Simulation summary

compound  symmetry  case  method  remark  result
half-Heusler TbPtSb  -  O-for-Sb substitution  HSE06  further charges may be stable; 4f levels left out  E(0/-) - E_VBM 0.29 eV; E_CBM - E(0/-) 0.52 eV
α-TiNBr  No. 59  Br-on-N antisite  r²SCAN+rVV10 with HSE06 band edges  further charges may be stable  E(+/0) - E_VBM 1.59 eV